Calculated properties

| formula | symmetry | method | elastic constant C33 [GPa] | elastic constant C44 [GPa] |
|---|---|---|---|---|
| K2 S6 Sb2 Ti1 | P-3, #147 | GGA-PBEsol | 51.15 | 11.87 |